DFT results

r2SCAN predicts that Hf3ZrTi2N6 [P-6m2] has a density of 10.13 g/cm³, a mean distance to the nearest neighbour of 2.213 Å, a lattice constant a of 3.087 Å, a lattice constant c of 16.01 Å and a mean distance from the Ti site to its 6 nearest neighbours of 2.186 Å. HSE06+D3(BJ) gives Au4H4Se3S [#8] a bulk modulus of 23 GPa.